PET-OMat-S (machine-learned potential) gives C11b niobium disilicide (under biaxial strain of +1% in the (001) plane) a lowest Γ-point phonon frequency excluding acoustic modes (imaginary reported as negative) of 226.2 cm^-1.

PBEsol gives a two-dimensional structure of ordered W0.5Mo0.5Te2 a valence band maximum below the vacuum level of 4.85 eV.